At the r²SCAN+rVV10 level, an F atom (in C4F5; bonded to C; F-C 1.36 Å; one of 4 alike) of reacted octafluorocyclobutane (split into F (on Ti), C4F5 (on Ti) and 2 × F (on Si and Ti)) on bare C54-TiSi2(001) (coverage 0.64 per nm²) (remark: the thin slab distorts; the surface is metastable, as it has a lower form; other products may be lower) shows a height above the adsorbate-free surface's top heavy atom of 3.3 Å. According to r²SCAN+rVV10, an Al atom (bonded to 3 H and N, and to 2 Ni and Si of the surface) of intact adsorbed AlH3(NMe3) on clean NiSi(010) slab (Miller indices referred to the Pnma cell with b shortest) (coverage 0.89 per nm²) (remark: the thin slab distorts; the surface is metastable, as it has a lower form; at best metastable, as a reacted form is lower) has a height above the adsorbate-free surface's top heavy atom of 1.7 Å. At the r²SCAN+rVV10 level, an O atom (bonded to C; O-C 1.14 Å; one of 2 alike) of intact adsorbed Ni(CO)4 on bare NiAl(110) (coverage 1.08 per nm²) (remark: partly dissociated, with a bond stretched by over 18%; at best metastable, as a reacted form is lower) shows a height above the adsorbate-free surface's top heavy atom of 3.7 Å. At the r²SCAN+rVV10 level, a Cl atom (in Cl3Hf; bonded to Hf, and to Hf of the surface; Cl-Hf 2.58 Å, Cl-surface Hf 2.73 Å) of the adsorbed product of the step O-H* + HfCl4 → O-HfCl3* + HCl on hydroxylated monoclinic HfO2(-111), with 2.3 terminal OH and 2.3 bridging OH per nm² (coverage 0.76 per nm²) (remark: the product may have lower forms) shows a height above the adsorbate-free surface's top heavy atom of 0.9 Å. According to r²SCAN+rVV10, an O atom (in C9H9O3Ru; bonded to C; O-C 1.15 Å) of the adsorbed product of the step Ru(dmbd)(CO)3 → C9H9O3Ru* + H* (Ru(dmbd)(CO)3 dissociates at a C-H bond of one of the diene's methyls; dmbd = 2,3-dimethylbutadiene) on bare Pt(111) slab (coverage 0.94 per nm²) (remark: the program warned about the relaxation's electronic state; the product may have lower forms) has a height above the adsorbate-free surface's top heavy atom of 4.5 Å. According to r²SCAN+rVV10, a Cl atom (bonded to W; Cl-W 2.31 Å) of intact adsorbed WCl5 on Ir(111), with a quarter layer of O in fcc hollows (2×2) (coverage 0.98 per nm²) (remark: a bond of the surface opens) has a height above the adsorbate-free surface's top heavy atom of 3.9 Å. At the r²SCAN+rVV10 level, an F atom (in F5W; bonded to W, and to Zr of the surface; F-W 2.06 Å, F-surface Zr 2.19 Å) of reacted WF6 (split into F5W (on O and Zr) and F (on Zr)) on bare m-ZrO₂(1̄11) surface (coverage 0.75 per nm²) (remark: other products may be lower) shows a height above the adsorbate-free surface's top heavy atom of 0.8 Å. At the r²SCAN+rVV10 level, an F atom (bonded to Ta of the surface; F-surface Ta 1.91 Å; one of 2 alike) of reacted NF3 (split into N (on Ta) and 3 × F (on Ta)) on distorted, bare (100) slab of cubic TaN (coverage 0.65 per nm²) (remark: the thin slab distorts; the surface is metastable, as it has a lower form; other products may be lower) shows a height above the adsorbate-free surface's top heavy atom of 1.4 Å. According to r²SCAN+rVV10, an N atom (bonded to 2 C and Ta; N-C 1.44 Å, N-Ta 2.06 Å) of intact adsorbed Ta(NMe2)5 on clean TiN(100) slab (coverage 0.86 per nm²) has a height above the adsorbate-free surface's top heavy atom of 4.4 Å. At the r²SCAN+rVV10 level, an F atom (bonded to Si of the surface; F-surface Si 1.60 Å) of reacted NF3 (split into N (on Si) and 3 × F (on Si)) on unpassivated silicon (100) in the p(2×2) tilted-dimer structure (coverage 0.85 per nm²) (remark: other products may be lower) shows a height above the adsorbate-free surface's top heavy atom of 1.1 Å. At the r²SCAN+rVV10 level, a Hf atom (bonded to 2 H and 8 C, and to 3 Mo of the surface) of intact adsorbed HfCp2Me2 on bare Mo(110) slab (coverage 0.89 per nm²) (remark: partly dissociated, with a bond stretched by over 18%; at best metastable, as a reacted form is lower) shows a height above the adsorbate-free surface's top heavy atom of 2.4 Å. At the r²SCAN+rVV10 level, a Cl atom (bonded to Ta; Cl-Ta 2.26 Å; one of 2 alike) of intact adsorbed TaCl5 on a-Al₂O₃ with F coverage of 7.2 nm⁻² (coverage 0.90 per nm²) (remark: one small patch, and a learned potential made the glass; the surface is metastable, as it has a lower form; a bond of the surface opens) shows a height above the adsorbate-free surface's top heavy atom of 2.3 Å. At the r²SCAN+rVV10 level, an O atom (bonded to C; O-C 1.15 Å) of intact adsorbed tricarbonyl(1,3-cyclohexadiene)ruthenium on bare Cu(111) slab (coverage 1.14 per nm²) (remark: at best metastable, as a reacted form is lower) shows a height above the adsorbate-free surface's top heavy atom of 3.3 Å. At the r²SCAN+rVV10 level, an O atom (in C5H7O2; bonded to C, and to Al of the surface; O-C 1.37 Å, O-surface Al 1.75 Å) of reacted acetylacetone (enol) (split into C5H7O2 (on Al and N) and H (on N)) on clean AlN(101̄0) slab (coverage 1.08 per nm²) (remark: other products may be lower) shows a height above the adsorbate-free surface's top heavy atom of 1.8 Å. At the r²SCAN+rVV10 level, an N atom (in C10H31N5Ta, which has no bond to the surface; bonded to 2 C and Ta; N-C 1.45 Å, N-Ta 1.99 Å; one of 3 alike) of reacted Ta(NMe2)5 (turned into C10H31N5Ta (with H from the slab, with no bond to the surface)) on Ru(0001), with a full layer of H in fcc hollows (coverage 0.99 per nm²) (remark: other products may be lower) shows a height above the adsorbate-free surface's top heavy atom of 6.6 Å. At the r²SCAN+rVV10 level, an F atom (bonded to Ti; F-Ti 1.76 Å) of intact adsorbed TiF4 on (111)-oriented CoSi₂ with a bare surface ending in the atomic planes Si, Co, Si (coverage 0.91 per nm²) shows a height above the adsorbate-free surface's top heavy atom of 3.0 Å. According to r²SCAN+rVV10, a Cl atom (in Cl3Nb; bonded to Nb; Cl-Nb 2.31 Å) of reacted NbCl5 (split into Cl3Nb (on Al and Ru) and 2 × Cl (on Al and Ru)) on clean RuAl(110) slab (coverage 1.00 per nm²) (remark: other products may be lower) has a height above the adsorbate-free surface's top heavy atom of 3.6 Å. According to r²SCAN+rVV10, an N atom (in C6H19N3OTa; bonded to 2 C and Ta; N-C 1.46 Å, N-Ta 1.98 Å; one of 2 alike) of the adsorbed product of the step O-Ta(NMe2)4* + H2O → O-Ta(NMe2)3(OH)* + HNMe2 (earlier: Ta(NMe2)5 binds at O-H and loses NMe2 as HNMe2) on low-cristobalite SiO₂ (101) facet terminated by single silanols at 4.9/nm² (coverage 0.61 per nm²) (remark: the product may have lower forms) has a height above the adsorbate-free surface's top heavy atom of 3.1 Å. At the r²SCAN+rVV10 level, a Cl atom (in Cl3Hf; bonded to Hf; Cl-Hf 2.29 Å; one of 2 alike) of the adsorbed product of the step Si-H* + HfCl4 → Si-HfCl3* + HCl on H/4H-SiC(0001) (1 ML, atop Si) (coverage 1.02 per nm²) (remark: the product may have lower forms) shows a height above the adsorbate-free surface's top heavy atom of 3.8 Å. According to r²SCAN+rVV10, a Cl atom (bonded to Si, and to Mg of the surface; Cl-Si 2.13 Å, Cl-surface Mg 2.74 Å) of intact adsorbed Si2Cl6 on clean MgO(100) slab (coverage 0.71 per nm²) (remark: a bond of the surface opens) has a height above the adsorbate-free surface's top heavy atom of 2.8 Å. According to r²SCAN+rVV10, a Mo atom (in ClMoO2; bonded to 2 O and Cl, and to 2 N and Ga of the surface) of the adsorbed product of the step MoO2Cl2 → MoO2Cl* + Cl* on clean GaN(101̄0) slab (coverage 1.01 per nm²) (remark: the product may have lower forms) has a height above the adsorbate-free surface's top heavy atom of 1.4 Å. According to r²SCAN+rVV10, a Hf atom (in Cl2H3HfN2; bonded to 2 N and 2 Cl, and to 4 N of the surface) of the adsorbed product of the step N-HfCl3* + N2H4 → N-HfCl2(NHNH2)* + HCl (earlier: HfCl4 binds at N-H and loses Cl as HCl) on β-Si3N4(0001) with 6.0 NH2 and 6.0 NH per nm² (coverage 0.67 per nm²) (remark: the product may have lower forms) has a height above the adsorbate-free surface's top heavy atom of 0.7 Å. At the r²SCAN+rVV10 level, a C atom (in C8H10O2Ru; bonded to O and Ru, and to 3 W of the surface; C-O 1.38 Å, C-Ru 2.10 Å, C-surface W 2.05 to 2.33 Å) of reacted tricarbonyl(2,3-dimethylbutadiene)ruthenium (split into C8H10O2Ru (on W) and CO (on W)) on bare W(110) slab (coverage 0.88 per nm²) (remark: other products may be lower) shows a height above the adsorbate-free surface's top heavy atom of 1.4 Å.